Calculated properties

- CoPt [Pm-3m]: DFT-LDA net spin moment 1.02 μB per atom; vs lab value: CoPt (tetragonal, P4/mmm): saturation moment per atom = 1.18 μB (low temperature)